Computed values

adsorbate-free β-Ga$_2$O$_3$(010), surface Ga atom (bonded to 5 O; 1.7 Å below the adsorbate-free surface's top heavy atom) beside reacted SiCl4 (split into Cl2Si (on O) and 2 × Cl (on Ga)), coverage 0.73 per nm² by HSE06 ΔSCF on r2SCAN+rVV10 geometries (remark: its lab check passed, but had no case like this; the surface is metastable, as it has a lower form; its calibration, in a metal, may not carry over; other products may be lower) → core-level Ga 2p3/2 binding energy (from the vacuum level of the adsorbate-free surface, calibrated to one measured line) 1124.11 eV
hydroxylated (101) face of α-cristobalite (SiO$_2$) bearing 4.9 Q³ silanols per nm², etch step (*O)Si(CH3)3 + HF(g) + H2O(g) → *OH + H2O(g) + SiF(CH3)3(g) (HF breaking the last Si-O back bond, with H2O as the proton's relay), 1.63 nm² cell by r2SCAN+rVV10 → highest occupied level of the slab (after the step, with any gaseous product gone, relative to vacuum) -8.33 eV, lowest unoccupied level of the slab (after the step, with any gaseous product gone, relative to vacuum) -1.61 eV, change in the cell's outward dipole (after the step, with any gaseous product gone, from the surface before the step) -0.24 e Å
4H-SiC (P63mc), As on Si's site next to a vacancy of Si, in its lowest form at each charge by HSE06 (remark: the spin is unsure; not checked against measurements) → relaxation volume (charge -1, Fermi level at the valence band top) 4.9 Å³, relaxation volume (charge -1, Fermi level at the conduction band bottom) 4.5 Å³, slope of the formation energy with tensile biaxial strain in the (001) plane (charge -1, Fermi level at the valence band top) -82 meV/%, slope of the formation energy with tensile strain under uniaxial stress along [100] (charge -1, Fermi level at the valence band top, minimum over orientations) -39 meV/%, slope of the formation energy with tensile strain under uniaxial stress along [100] (charge -1, Fermi level at the valence band top, maximum over orientations) -24 meV/%
gas-phase dissociation Co(CO)2(NO)(py)⁺ → Co(CO)2(py) + NO⁺, py: pyridine by ωB97M-V//ωB97X-D3(BJ) (remark: not checked against measurements; far from the other functionals; spin-contaminated) → dissociation energy at 0 K 4.74 eV